Calculated properties

formula  space group  case  observed  theory  result
Sr8Bi4OF2  I4/mmm, tetragonal  -  -  DFT-HSE06  computed smallest direct gap 1.46 eV
Sc2In3Al (010)  Cmmm, orthorhombic  -  -  DFT-r2SCAN  specific surface energy 0.91 J m-2
Sc3CrO6 (11-23)  R-3, rhombohedral  -  -  DFT-r2SCAN  specific surface energy 1.51 J m-2
CaNi3  R-3m  -  -  DFT-r2SCAN  shear elastic modulus 54 GPa; elastic modulus 140 GPa
Ru  -  -  -  DFT-r2SCAN  spread of the SC gap Δ(k) over the FS (r2SCAN, incl. any SOC correction) 44 %; clean-limit London penetration depth (r2SCAN, with any spin-orbit correction) 27 nm; intrinsic coherence length ξ_0 (r²SCAN, SOC-corrected where applicable) 490 nm; electron–phonon coupling constant times mean square phonon energy 288 meV²; logarithmic average phonon frequency ω_log in r2SCAN, including any spin-orbit correction 23.7 meV
MnPdTeO6  P-31c, trigonal  gap: HSE06, wavelength: 589, thickness: 200  -  r2SCAN+U with independent particles and HSE06's gap, at 589 nm  index of refraction at λ = 589 nm (if hν is below the direct bandgap) 2.79; optical birefringence at λ = 589 nm (provided ħω is below the direct bandgap) 0.310
La2Mo3O12 (010)  C2/c, monoclinic  -  -  DFT-r2SCAN  specific surface energy 0.48 J m-2
AuSiP  R3m, rhombohedral  -  -  r2SCAN+rVV10  max. AOFM for longitudinal acoustic waves 253.01 10⁻¹⁵ s³/kg; maximum Brillouin figure of merit n⁷p²/(ρv) 5597 10⁻⁹ m² s/kg; pressure coefficient of the mean refractive index 41.84 10⁻³ per GPa; stress-optical constant C_max 33.8 per TPa
Ta2B (112)  I4/mcm, tetragonal  -  -  DFT-r2SCAN  WF 3.37 eV
CaScPd2  P4/mmm, tetragonal  -  -  DFT-r2SCAN  shear elastic modulus 31 GPa; elastic modulus 83 GPa
Mg2CdZnS4  I-42m, tetragonal  -  -  DFT-HSE06  computed smallest direct gap 3.51 eV
Ba4MnTiO8  Cmmm, orthorhombic  -  -  r2SCAN+U  net magnetization 0.00 Bohr magnetons per atom
In3S4  Fd-3m, cubic  -  -  DFT-r2SCAN  current spin polarisation (positive for majority spin) 0.00 %; lowest Drude plasma frequency in any crystal direction 3.55 eV; largest plasma energy ħω_p along any direction 3.55 eV; electron mean free path–resistivity product λρ_0 23.8 10⁻¹⁶ Ω m²; ρλ along the best axis 23.8 10⁻¹⁶ Ω m²; resistivity × electron MFP, worst axis 23.8 10⁻¹⁶ Ω m²
MgMn6O12  Cc, monoclinic  -  -  an independent-particle absorption spectrum (r2SCAN, shifted to HSE06's gap)  V-number 8.5; E(α = 1 μm⁻¹) 2.82 eV; independent-particle birefringence Δn in the long-wavelength limit 0.247; spread in the absorption edge across light polarizations 0.00 eV; n(0) (IPA) 2.45; high-frequency dielectric constant ε_∞ in the independent-particle approximation 6.02
Cu2ZnSiTe2S2  C2, monoclinic  temperature: 300  -  Boltzmann equation in PET-MAD, on a structure that the potential relaxed and DFT didn't  fractional contribution of the wave-like channel to κ_ph at T = 300 K from the BTE using a machine-learning potential (MLP) 1.35 %; four-phonon scattering rate normalized to the total rate for heat-carrying phonons at 300 K (BTE with MLP force constants) 11.4 %; phonon MFP at 50% of cumulative κ_L at 300 K from the Boltzmann transport equation with an MLIP 112.1 nm; MLIP lattice thermal conductivity in the a direction at 300 K from the phonon BTE 5.78 W/(m K); BTE-calculated LTC along the b axis at 300 K using a machine-learning force field (MLFF) 5.39 W/(m K); lattice thermal conductivity along the c axis at 300 K (BTE, MLIP) 5.44 W/(m K)
CdInAlS4  I-4, tetragonal  -  CdInAlS4 (hexagonal): band gap = 3.2 eV  DFT-HSE06  computed energy gap 3.17 eV